DFT results

Formula	System	Functional	Remark	Spacing between cation layers 1 and 2 (counted from the surface, mean of both faces) [Å]	Spacing between cation layers 2 and 3 (counted from the surface, mean of both faces) [Å]
a free-standing (-111) film of 5 cation layers cut from monoclinic (P21/c) HfO2	with 1 × (O replaced by 2 F) on each face per 44 Å² cell	r²SCAN+rVV10	not checked against measurements	3.119	3.136